Calculated properties

r2SCAN run on tetragonal CeMo2Si2C (P4/mmm, tetragonal) finished: R(450 nm) = 49 %, R(550 nm) = 50 %, R(633 nm) = 53 %, R(650 nm) = 53 %